Computed values

compound & case & theory & remark & energy change on desorption of the etch product [eV] \\
\hline
AgCl(100) & reaction Ag(CO)* + Cl* → Ag vacancy + AgCl(CO)(g) at a top Ag atom (originally bonded to 4 Cl), 1.81 nm² cell & RPBE//r2SCAN+rVV10 & not checked against measurements; the whole slab distorted, so it may not be the real surface & -0.10 \\
fluorinated alpha-Al$_{2}$O$_{3}$(0001), 15.3 F/nm² & reaction Al(CH3COO)3* → Al vacancy + Al(CH3COO)3(g) at a top Al atom (originally bonded to 3 O and 3 F), lateral cell area of 1.37 nm² & RPBE//r2SCAN+rVV10 & not checked against measurements & -0.22 \\
LaCl$_{3}$(10-10) & reaction La(OCH3)2* + Cl* → La vacancy + LaCl(OCH3)2(g) at a top La atom (originally bonded to 8 Cl), lateral cell area of 1.96 nm² & RPBE//r2SCAN+rVV10 & not checked against measurements & 1.90 \\
F-terminated m-HfO$_{2}$(-111) (18.3 F nm⁻²) & reaction Hf(hfac)3* + F* → Hf vacancy + HfF(hfac)3(g) at a top Hf atom (originally bonded to 6 F; already out on the surface, 6.3 Å from its lattice site), 1.31 nm² cell of a rebuilt version of the surface & RPBE//r2SCAN+rVV10 & not checked against measurements; crowded by its periodic images; the surface has many rebuilt forms, and lower ones may exist; the surface is metastable, as it has a lower form & -1.53 \\
α-AlF$_{3}$(01-12) plus one AlF$_{3}$ unit & reaction Al(OH)2* + F* → AlF(OH)2(g) at the added Al atom (originally bonded to 5 F), lateral cell area of 1.92 nm² & HSE06-D3(BJ)//r2SCAN+rVV10 & not checked against measurements & 3.98 \\
β-ZrF$_{4}$(100) plus one ZrF$_{4}$ formula unit & reaction Zr(CF3COO)2* + 2 F* → ZrF2(CF3COO)2(g) at the added Zr atom (originally bonded to 6 F), lateral cell area of 1.54 nm² & RPBE//r2SCAN+rVV10 & not checked against measurements & -0.23 \\
β-ZrF4(-111) & reaction Zr(OCH3)3* + F* → Zr vacancy + ZrF(OCH3)3(g) at a top Zr atom (originally bonded to 6 F), 1.80 nm² cell & HSE06-D3(BJ)//r2SCAN+rVV10 & not checked against measurements; a state may be metastable & 2.88 \\
fluorinated (111) facet of bixbyite Y$_{2}$O$_{3}$ carrying 3.1 F per square nanometre & reaction YI* + 2 F* → Y vacancy + YF2I(g) at a top Y atom (originally bonded to 3 O and 3 F), lateral cell area of 1.94 nm² & ωB97M-V//r2SCAN+rVV10 & not checked against measurements; a state may be metastable & 8.98 \\
GaF3(01-12) at its fivefold site & reaction GaBr3* → Ga vacancy + GaBr3(g) at a top Ga atom (originally bonded to 5 F), 2.01 nm² cell & HSE06-D3(BJ)//r2SCAN+rVV10 & not checked against measurements; a state may be metastable & 2.14 \\
SnF$_{4}$(001) & reaction Sn(acnac)3* + F* → Sn vacancy + SnF(acnac)3(g) (acnac = 4-iminopent-2-en-2-olate) at a top Sn atom (originally bonded to 6 F), lateral cell area of 1.65 nm² & rev-vdW-DF2//r2SCAN+rVV10 & not checked against measurements; a state may be metastable & 4.29 \\
amorphous HfOF2 & reaction HfI* + 3 F* → Hf vacancy + HfF3I(g) at a top Hf atom (originally bonded to 6 F), 1.39 nm² cell & rev-vdW-DF2//r2SCAN+rVV10 & not checked against measurements; one site of one small amorphous model & 2.17 \\
CoCl2(10-14) with one added CoCl2 unit & reaction CoH2* → CoH2(g) at the added Co atom (originally bonded to 4 Cl), 1.49 nm² cell & r2SCAN+rVV10 & not checked against measurements; a state may be metastable; another spin state is close in energy & 2.16 \\
surface-chlorinated monoclinic HfO$_{2}$(-111) (Cl coverage: 9.2 atoms/nm²) & reaction Hf(dmae)3* + Cl* → Hf vacancy + HfCl(dmae)3(g) (dmae = 2-dimethylaminoethoxide) at a top Hf atom (originally bonded to 4 O and 3 Cl), lateral cell area of 1.31 nm² & rev-vdW-DF2//r2SCAN+rVV10 & not checked against measurements; includes the strain of a crowded layer; may include a rearrangement of the surface & 1.99 \\